compound  space group  case  functional  remark  result
wurtzite GaN  -  Mn-on-Ga substitution paired with a Sn-on-Ga substitution (MnGa–SnGa), net spin 3 μB at charge +2 and 4 μB at charge +1  DD-r2SCAN  the pair isn't bound at some charges; such values missed their lab check  E_rel (q = +2, from the q = +1 geometry) 0.57 eV; Huang–Rhys factor for lattice relaxation after the charge-state change +1 → +2, evaluated in charge state +2 11; ħΩ (charge +2, +2/+1 configuration coordinate) 44 meV; E_rel (q = +1, from the q = +2 geometry) 0.70 eV; Huang–Rhys factor for lattice relaxation after the charge-state change +2 → +1, evaluated in charge state +1 13; ħΩ (charge +1, +2/+1 configuration coordinate) 47 meV
monoclinic HfO2  -  W at an interstitial site (W_i), net spin 1 μB at charge -3 and 0 μB at charge -4  HISS  one charge is never the lowest (negative U); such values missed their lab check  E_rel (q = -3, from the q = -4 geometry) 0.90 eV; Huang–Rhys factor for lattice relaxation after the charge-state change -4 → -3, evaluated in charge state -3 40; ħΩ (charge -3, -3/-4 configuration coordinate) 17 meV; E_rel (q = -4, from the q = -3 geometry) 1.23 eV; Huang–Rhys factor for lattice relaxation after the charge-state change -3 → -4, evaluated in charge state -4 60; ħΩ (charge -4, -3/-4 configuration coordinate) 17 meV
beta-Si3N4  -  C-on-Si substitution (CSi), net spin 1 μB at charge -1 and 0 μB at charge -2  DD-r2SCAN  one charge is never the lowest (negative U); such values missed their lab check  E_rel (q = -1, from the q = -2 geometry) 2.13 eV; Huang–Rhys factor for lattice relaxation after the charge-state change -2 → -1, evaluated in charge state -1 37; ħΩ (charge -1, -1/-2 configuration coordinate) 54 meV; E_rel (q = -2, from the q = -1 geometry) 1.77 eV; Huang–Rhys factor for lattice relaxation after the charge-state change -1 → -2, evaluated in charge state -2 21; ħΩ (charge -2, -1/-2 configuration coordinate) 81 meV
ordered Hf0.5Zr0.5O2  No. 7  La-on-Zr substitution paired with an O monovacancy (LaZr–VO), on the O site with 1 Hf + 2 Zr neighbours at a mean 2.11 Å, net spin 1 μB at charge 0 and 0 μB at charge -1  DFT (r2SCAN)  such values missed their lab check  E_rel (q = 0, from the q = -1 geometry) 0.78 eV; Huang–Rhys factor for lattice relaxation after the charge-state change -1 → 0, evaluated in charge state 0 19; ħΩ (charge 0, 0/-1 configuration coordinate) 32 meV; E_rel (q = -1, from the q = 0 geometry) 0.71 eV; Huang–Rhys factor for lattice relaxation after the charge-state change 0 → -1, evaluated in charge state -1 17; ħΩ (charge -1, 0/-1 configuration coordinate) 31 meV
zinc-blende GaAs  F-43m  Zn on Ga's site next to a vacancy of As, net spin 1 μB at charge +1 and 0 μB at charge 0, in a metastable form at charge 0  DD-r2SCAN  one charge is never the lowest (negative U); from an extrapolated curve; such values missed their lab check  E_rel (q = +1, from the q = 0 geometry) 0.65 eV
sapphire (Al2O3)  -  Fe at an interstitial site (Fe_i), net spin 1 μB at charge -1 and 2 μB at charge -2  DFT (r2SCAN)  one charge is never the lowest (negative U); the spin is unsure; a lower electronic state was found; such values missed their lab check  E_rel (q = -1, from the q = -2 geometry) 1.84 eV
cubic In2O3  -  Se-on-O substitution (SeO), net spin 0 μB at charge +2 and 1 μB at charge +1  DFT (r2SCAN)  one charge is never the lowest (negative U); from an extrapolated curve; such values missed their lab check  E_rel (q = +1, from the q = +2 geometry) 1.37 eV; Huang–Rhys factor for lattice relaxation after the charge-state change +2 → +1, evaluated in charge state +1 67
diamond-cubic Ge  No. 227  N at a substitutional site paired with Sn at a substitutional site (NGe–SnGe), net spin 1 μB at charge 0 and 0 μB at charge -1  HISS  such values missed their lab check  E_rel (q = 0, from the q = -1 geometry) 0.33 eV; E_rel (q = -1, from the q = 0 geometry) 0.41 eV
zinc-blende GaSb  F-43m  Ni on Ga's site, net spin 2 μB at charge -1 and 1 μB at charge -2  hybrid DFT (HSE06)  such values missed their lab check  E_rel (q = -1, from the q = -2 geometry) 0.12 eV; Huang–Rhys factor for lattice relaxation after the charge-state change -2 → -1, evaluated in charge state -1 11; ħΩ (charge -1, -1/-2 configuration coordinate) 10 meV; E_rel (q = -2, from the q = -1 geometry) 0.11 eV; Huang–Rhys factor for lattice relaxation after the charge-state change -1 → -2, evaluated in charge state -2 11; ħΩ (charge -2, -1/-2 configuration coordinate) 10 meV
4H-SiC  -  Al-on-Si substitution paired with a Si-on-C antisite defect (AlSi–SiC), on the quasi-cubic site of C and the quasi-cubic site of Si, net spin 1 μB at charge 0 and 0 μB at charge -1  DD-r2SCAN  the pair isn't bound at some charges; such values missed their lab check  E_rel (q = 0, from the q = -1 geometry) 0.42 eV; Huang–Rhys factor for lattice relaxation after the charge-state change -1 → 0, evaluated in charge state 0 7.6; ħΩ (charge 0, 0/-1 configuration coordinate) 49 meV; E_rel (q = -1, from the q = 0 geometry) 0.46 eV; Huang–Rhys factor for lattice relaxation after the charge-state change 0 → -1, evaluated in charge state -1 7.4; ħΩ (charge -1, 0/-1 configuration coordinate) 56 meV
rutile GeO2  No. 136  W-on-Ge substitution (WGe), net spin 1 μB at charge +1 and 2 μB at charge 0  DFT (r2SCAN)  one charge would lose its carrier to a band; from an extrapolated curve; such values missed their lab check  E_rel (q = 0, from the q = +1 geometry) 0.69 eV; Huang–Rhys factor for lattice relaxation after the charge-state change +1 → 0, evaluated in charge state 0 8.5
rhombohedral LaAlO3  -  Mg-on-Al substitution (MgAl), net spin 3 μB at charge +2 and 2 μB at charge +1  hybrid DFT (HSE06)  from an extrapolated curve; such values missed their lab check  E_rel (q = +2, from the q = +1 geometry) 0.93 eV; Huang–Rhys factor for lattice relaxation after the charge-state change +1 → +2, evaluated in charge state +2 27
w-AlN  -  Ca-on-Al substitution paired with an Al monovacancy (CaAl–VAl), net spin 2 μB at charge +2 and 1 μB at charge +1  DD-r2SCAN  the same atoms are lower as another defect; such values missed their lab check  E_rel (q = +2, from the q = +1 geometry) 0.86 eV; Huang–Rhys factor for lattice relaxation after the charge-state change +1 → +2, evaluated in charge state +2 14; ħΩ (charge +2, +2/+1 configuration coordinate) 53 meV; E_rel (q = +1, from the q = +2 geometry) 0.82 eV; Huang–Rhys factor for lattice relaxation after the charge-state change +2 → +1, evaluated in charge state +1 13; ħΩ (charge +1, +2/+1 configuration coordinate) 54 meV
cubic Y2O3  No. 206  Bi-on-Y substitution (BiY), on the Y site with 6 O neighbours at a mean 2.28 Å, net spin 1 μB at charge -1 and 0 μB at charge -2, in a metastable form at charge -2  hybrid DFT (HSE06)  one charge is never the lowest (negative U); such values missed their lab check  E_rel (q = -1, from the q = -2 geometry) 1.26 eV; Huang–Rhys factor for lattice relaxation after the charge-state change -2 → -1, evaluated in charge state -1 76; ħΩ (charge -1, -1/-2 configuration coordinate) 13 meV; E_rel (q = -2, from the q = -1 geometry) 1.30 eV; Huang–Rhys factor for lattice relaxation after the charge-state change -1 → -2, evaluated in charge state -2 69; ħΩ (charge -2, -1/-2 configuration coordinate) 15 meV
zircon-type HfSiO4  -  La-on-Hf substitution (LaHf), net spin 2 μB at charge +1 and 1 μB at charge 0  HISS  such values missed their lab check  E_rel (q = +1, from the q = 0 geometry) 1.04 eV; Huang–Rhys factor for lattice relaxation after the charge-state change 0 → +1, evaluated in charge state +1 29; ħΩ (charge +1, +1/0 configuration coordinate) 28 meV; E_rel (q = 0, from the q = +1 geometry) 1.83 eV; Huang–Rhys factor for lattice relaxation after the charge-state change +1 → 0, evaluated in charge state 0 52; ħΩ (charge 0, +1/0 configuration coordinate) 31 meV
wurtzite ZnO  -  Mg-on-Zn substitution paired with an O monovacancy (MgZn–VO), net spin 0 μB at charge +2 and 1 μB at charge +1  DFT (r2SCAN)  one charge is never the lowest (negative U); the pair isn't bound at some charges; such values missed their lab check  E_rel (q = +2, from the q = +1 geometry) 1.20 eV; Huang–Rhys factor for lattice relaxation after the charge-state change +1 → +2, evaluated in charge state +2 63; ħΩ (charge +2, +2/+1 configuration coordinate) 17 meV; ħΩ (charge +1, +2/+1 configuration coordinate) 14 meV